Calculated properties

MnPtPd2Ni4 (Pmmm) | MACE-MPA-0 (machine-learned potential) | polycrystalline shear modulus in the Voigt-Reuss-Hill approximation: 79.99 GPa | VRH Young's modulus: 209.5 GPa
Si$_{2}$CGe (P$\bar{4}$m2), biaxially strained by -2% in the (001) plane | DFT (PBE) | volume: 15 Å3/atom
Ga$_{2}$AlP$_{2}$As (P3m1) | DFT (PBE) | elastic stiffness coefficient c$_{13}$: 33.72 GPa | elastic stiffness coefficient c$_{33}$: 152.3 GPa | elastic stiffness coefficient c$_{44}$: 40.87 GPa | VRH Poisson's ratio: 0.238 | empirically estimated Vickers hardness: 7.012 GPa | polycrystalline P-wave velocity: 5.915 km s⁻¹
W$_{2}$S$_{3}$Se (P$\bar{3}$m1) | GFN1-xTB (tight binding) | configurational energy (P3m1 ordering taken as zero): 5.636 meV atom⁻¹
zinc phosphide Zn$_{3}$P$_{2}$ (Pn$\bar{3}$m), external pressure of 1.5 GPa | DFT (PBEsol) (remark: doubtful) | DOS within ~0.2 eV of E$_{F}$: 0.128 states/eV per atom
vanadium molybdenum oxide V$_{2}$MoO$_{8}$, two-dimensional (2D) nanosheet, +1% uniaxial strain along the shortest lattice vector | DFT (PBE) | harmonic average of the effective mass of holes over crystal directions: 5.393 m₀ | energy relative to the unstrained structure: 0.518 meV atom⁻¹ | 2D uniaxial stress σ (positive in tension): 0.546 N/m
Ga$_{2}$AlB$_{3}$N$_{6}$ (Amm2) | PBE0@PBE | calculated electronic band gap: 4.8 eV
SnVS2Te2 (P-6m2) | optB86b-vdW | net magnetic moment μ: 0.1 μB per atom
InGaAs2 (P3m1) | DFT (LDA) | volume: 25 Å3/atom
HAuO2 (Pnma), at 10 GPa | DFT (PBE) | volume: 10 Å3/atom
BeGeBi$_{2}$ (R3m) | MACE-MPA-0 (machine-learned potential) | elastic stiffness coefficient c$_{44}$: 11.36 GPa | VRH Poisson's ratio: 0.370 | polycrystalline P-wave velocity: 2.947 km s⁻¹ | polycrystalline shear wave velocity: 1.339 km s⁻¹ | Debye temperature from elastic constants: 147.3 K
iron germanide FeGe$_{2}$ (Fmmm), biaxially strained by -2% in the (001) plane | DFT (PBE) | net magnetic moment μ: 0.0 μB per atom
BaNCTeCl (P2$_{1}$/m) | DFT (PBEsol) | electron band mass: 1.53 m₀
Li2PdIn (F-43m), +1% uniaxial strain along [111] | RPBE | DOS at E$_{F}$: 0.394 states/eV per atom | average Fermi velocity: 8.568 10⁵ m/s | energy relative to the unstrained structure: 0.487 meV atom⁻¹ | σ (uniaxial, tension positive): 0.881 GPa
Pb$_{2}$Zn$_{2}$S$_{3}$Se (P3m1) | DFT (r2SCAN) | volume: 27 Å3/atom
nickel silicide NiSi$_{2}$ (Fm$\bar{3}$m), external pressure of 4 GPa | DFT (PBE) | lowest q = 0 optical phonon frequency ν$_{opt}$ (minus sign if imaginary): 313.3 cm^-1